{"compound": "Nb2O2F3", "space_group": "C2/c", "method": "DFT-r2SCAN", "formation energy [eV per atom]": -3.0}
{"compound": "Ca2YN2", "space_group": "P-3m1", "method": "DFT-r2SCAN", "formation energy [eV per atom]": -1.3}
{"compound": "Y3Co6Sn5", "space_group": "Immm", "method": "DFT-r2SCAN", "formation energy [eV per atom]": -0.2}
{"compound": "Rb5S2Cl", "space_group": "P212121", "method": "r²SCAN+rVV10", "formation energy [eV per atom]": -1.5}
{"compound": "FeCoP", "space_group": "Pnma", "method": "DFT-PBE", "formation energy [eV per atom]": -0.6}
{"compound": "TlF", "space_group": "P63/mmc", "method": "r²SCAN+rVV10", "formation energy [eV per atom]": -1.8, "lab value": "TlF (Pbcm): formation enthalpy = -324.7 kJ/mol (298 K)"}
{"compound": "LiRaSF", "space_group": "P4/nmm", "method": "DFT-r2SCAN", "formation energy [eV per atom]": -2.7}
{"compound": "Mg2CoH6", "space_group": "Fm-3m", "method": "DFT-r2SCAN", "formation energy [eV per atom]": -0.2}
{"compound": "LaPd3Au2", "space_group": "P6/mmm", "method": "DFT-r2SCAN", "formation energy [eV per atom]": -0.7}
{"compound": "Ba3Fe2TeO9", "space_group": "P63/mmc", "method": "r²SCAN+U", "formation energy [eV per atom]": -2.3}
{"compound": "Ra2SrTe6", "space_group": "I422", "method": "r²SCAN+rVV10", "formation energy [eV per atom]": -1.3}
{"compound": "W2CoB2", "space_group": "Immm", "method": "DFT-PBE", "formation energy [eV per atom]": -0.5}
{"compound": "Li2MgBr4", "space_group": "I-42m", "method": "DFT-r2SCAN", "formation energy [eV per atom]": -1.7}
{"compound": "MnSiTe3", "space_group": "R-3", "method": "r²SCAN+rVV10", "formation energy [eV per atom]": -0.3}
{"compound": "CaFe2O4", "space_group": "R-3m", "method": "DFT-r2SCAN", "formation energy [eV per atom]": -2.1, "lab value": "CaFe2O4 (Pnma): formation enthalpy = -363.47 kcal/mol (single crystal, 298 K)"}
{"compound": "CsNbCl6", "space_group": "C2/c", "method": "DFT-PBE", "formation energy [eV per atom]": -1.6}
{"compound": "Co3Be2P", "space_group": "P212121", "system": "nonmagnetic calculation", "method": "DFT-r2SCAN", "formation energy [eV per atom]": -0.3}
{"compound": "Mg2Ru3IrSi2", "space_group": "P-4m2", "method": "DFT-r2SCAN", "formation energy [eV per atom]": -0.5}
{"compound": "double perovskite Sr2CrOsO6", "space_group": "R-3", "method": "r²SCAN+U", "formation energy [eV per atom]": -2.5}
{"compound": "ThSiTe", "space_group": "I4/mmm", "method": "DFT-PBE", "formation energy [eV per atom]": -0.9}
{"compound": "D019 Ti3Sn", "space_group": "P63/mmc", "method": "DFT-PBE", "formation energy [eV per atom]": -0.3}
{"compound": "K2PdSb2", "space_group": "Cmcm", "system": "nonmagnetic calculation", "method": "DFT-r2SCAN", "formation energy [eV per atom]": -0.6}
{"compound": "NaLiGeF6", "space_group": "R3", "method": "r²SCANh", "formation energy [eV per atom]": -3.0}
{"compound": "K2ZnCrF6", "space_group": "P4/mmm", "method": "r²SCAN+U", "formation energy [eV per atom]": -2.8}